Calculated properties

- C12H17ClN2OS (P-1): r2SCAN+rVV10 conduction-band effective mass 18.00 m₀
- Tl₂AsOF₅ (I4mm): r2SCAN+rVV10 conduction-band effective mass 0.70 m₀
- Te₂SO₄F₆ (P2₁2₁2₁): r2SCAN meta-GGA conduction-band effective mass 5.20 m₀
- Pb(BF₄)₂ (C2/m): r2SCAN meta-GGA conduction-band effective mass 1.10 m₀
- Sr₆N₃Cl₂F (P-3m1): r2SCAN meta-GGA conduction-band effective mass 0.54 m₀
- C₁₄H₄S₁₂ (P-1): r2SCAN+rVV10 conduction-band effective mass 3.10 m₀
- C18H10Cl2N2O4 (P21/c): r2SCAN+rVV10 conduction-band effective mass 6.00 m₀
- Li₂SrHgF₈ (P-1): r2SCAN meta-GGA conduction-band effective mass 17.00 m₀
- Tl₂TcBr₆ (Fm-3m): r2SCAN+rVV10 conduction-band effective mass 1.50 m₀
- BaHfSe3 (P-1): r2SCAN+rVV10 conduction-band effective mass 0.27 m₀
- Tb₂Te₄O₁₁ (C2/c): r2SCAN meta-GGA conduction-band effective mass 2.20 m₀
- BaAu₂O₂ (I4₁/amd): r2SCAN meta-GGA conduction-band effective mass 0.37 m₀
- Na₄TaNb₃N₈ (R-3m): r2SCAN meta-GGA conduction-band effective mass 0.74 m₀
- Rb3HoY2Se6 (C2/m): r2SCAN+rVV10 conduction-band effective mass 0.53 m₀
- KGaSb4 (Pnma): r2SCAN+rVV10 conduction-band effective mass 0.14 m₀
- Na10SrSi12 (I-43m): r2SCAN meta-GGA conduction-band effective mass 0.63 m₀
- KNaGe2Cl6 (C2/c): r2SCAN+rVV10 conduction-band effective mass 1.60 m₀
- LiMnHP2O7 (P-1): r2SCAN+U conduction-band effective mass 0.57 m₀
- Rb3Ce2TmS6 (C2/m): r2SCAN+rVV10 conduction-band effective mass 0.93 m₀
- zinc metavanadate (ZnV₂O₆) (P-1): r2SCAN meta-GGA conduction-band effective mass 3.50 m₀
- NaTiGe(PO4)3 (R-3): r2SCAN meta-GGA conduction-band effective mass 42.00 m₀
- Ge7F16 (Cc): r2SCAN+rVV10 conduction-band effective mass 2.60 m₀
- C₇H₄Cl₄FGaO (P2₁/m): r2SCAN+rVV10 conduction-band effective mass 3.90 m₀
- C₁₀H₁₂N₄O₄ (P2₁): r2SCAN+rVV10 conduction-band effective mass 10.00 m₀